1. Ba2(SO4)2·H2O [No. 144], start: r²SCAN, carriers: electrons: G0W0 from r2SCAN, with spin-orbit coupling where it matters, at 300 K density-of-states mass of the electrons by G0W0 0.53 mₑ
2. Pr2SeS2 [No. 62], start: r²SCAN, carriers: electrons: G0W0 from r2SCAN, with spin-orbit coupling where it matters, at 300 K (remark: without spin-orbit coupling) density-of-states mass of the electrons by G0W0 0.38 mₑ
3. Ga2Si3O9 [No. 2], start: r²SCAN, carriers: electrons: G0W0 from r2SCAN, with spin-orbit coupling where it matters, at 300 K density-of-states mass of the electrons by G0W0 0.38 mₑ
4. Sr4Sm4Ga3AlO16 [P-1], start: r²SCAN, carriers: both: G0W0 from r2SCAN, with spin-orbit coupling where it matters, at 300 K (remark: without spin-orbit coupling) density-of-states mass of the electrons by G0W0 0.64 mₑ, density-of-states mass of the holes by G0W0 4.43 mₑ